Calculated properties

fluorinated monoclinic HfO2(-111), with 18.3 F per nm², reaction Hf* + 4 F* + 2 Hacac(g) → Hf vacancy + HfF2(acac)2(g) + 2 HF(g) at a top Hf atom (originally bonded to 6 F; already out on the surface, 6.3 Å from its lattice site), in a rebuilt form of the surface, 1.31 nm² cell
functional: RPBE//r2SCAN+rVV10
remark: r2SCAN+rVV10 missed its lab check on which materials etch; the surface has many rebuilt forms, and lower ones may exist; the surface is metastable, as it has a lower form
overall reaction energy per removed atom: 1.08 eV

bare W(110) surface, one impact of a neutral 50 eV Ar atom, incident at 75° from the normal, on a line that passes 1.83 Å from W at the top and 1.43 Å from W at the top, slab at 0 K, depths below the host's highest atom, negative above it
functional: r2SCAN molecular dynamics
remark: one trajectory, not a mean
projectile depth after 0.8 fs: -4.25 Å
projectile depth after 5 fs: -4.08 Å
projectile depth after 9.2 fs: -3.91 Å
projectile depth after 13.4 fs: -3.74 Å
projectile depth after 17.6 fs: -3.57 Å
projectile depth after 21.8 fs: -3.40 Å

amorphous In-Ga-Zn oxide (In:Ga:Zn = 5:1:3), O atom (bonded to 4 In at 2.07 to 2.46 Å), defect-free, quenched sample 5
functional: r2SCAN with semicore states
remark: such values missed their lab check; a learned potential made the glass
C_Q (e²qQ/h) of ¹⁷O: 1.97 MHz

nickel interstitial in amorphous Zn2SiO4, charge +2, mean over cells' lowest sites
functional: r2SCAN
remark: a learned potential made the glass
Bader charge on the Ni atom: 1.33 e
net spin moment: 2 μB

alpha-quartz SiO2, C-vacancy pair (CSi–VO), net spin 0 μB at charge 0 and 1 μB at charge -1, in a metastable form at charge -1
functional: r2SCAN
remark: such energies were too low in their lab check
vertical photoionisation energy for electron release from charge state -1: 2.43 eV
vertical emission energy for radiative hole capture at charge state -1: 4.17 eV

bare Ru(0001) surface, band of the symmetric C-H stretch of CH2 bonded to C and three Ru (one mode per cell) at the reacting site after the step ZnEt2 → ZnEt* + Et*, 1.0 nm² cell
functional: r2SCAN+rVV10
remark: the product may have lower forms
mean bond distance of the stretching bonds: 1.155 Å
Cartesian IFC between the bonded atoms in the bond direction: 16.9 eV/Å²

CuAl2 (space group I4/mcm, #140), substitutional-interstitial Mn-N pair (Mn on the Cu site), θ phase structure, 96-site supercell, 2.98 Å apart, sharing 2 host neighbours, N beside 4 Al
functional: r2SCAN
d_min(N-Al): 1.90 Å

inward diffusion of F on Ru/Si-terminated RuSi (110) (CsCl type), 1.4 F atoms/nm², from its most stable site on the surface to that up to 2.15 Å deep
functional: rev-vdW-DF2
remark: not checked against measurements; the shallow and deep sites lie at nearly one depth; the saddle leads to a state with a displaced host atom
overall electronic energy barrier (w/o ZPVE): 5.14 eV